Crystal  Symmetry  Theory  Result
Mg₂ZrN₂  P-3m1  HSE06  atomic volume 14 Å³ per atom
ordered Ge₁.₅Sn₁.₅C  Cm  PET-OMat-S (machine-learned potential)  lowest ω_opt(Γ) (< 0 if imaginary) 42.51 1/cm